Ba2Ga3Sr2 [C2/m, #12] by r2SCAN → ε_2 at 0.5 eV excluding the intraband (Drude) term 43, ε_2 at 0.75 eV excluding the intraband (Drude) term 39, ε_2 at 1 eV excluding the intraband (Drude) term 28, ε_2 at 1.25 eV excluding the intraband (Drude) term 20, ε_2 at 1.5 eV excluding the intraband (Drude) term 20, ε_2 at 2 eV excluding the intraband (Drude) term 12
AuBaPdSb2 [P21/m, #11] by r²SCAN+rVV10 → V_zz(Ba) 1.62 ×10²¹ V/m², quadrupole asymmetry parameter for barium 0.32, abs(C_Q) for Ba 9.27 MHz, highest nuclear quadrupole resonance frequency of barium 4.71 MHz, V_zz(Pd) -2.26 ×10²¹ V/m², quadrupole asymmetry parameter for palladium 0.06